Computed values

GeTaCSn (P3m1, trigonal) / DFT-PBE (remark: doubtful: it includes the strain energy of another functional's geometry) / formation energy 0.4 eV/atom
Fe (I4/mmm, tetragonal), (100) in-plane biaxial strain of -2% / MEAM (force field) / energy relative to the unstrained cell 9.691 meV/atom / mean in-plane stress, positive in tension -6.745 GPa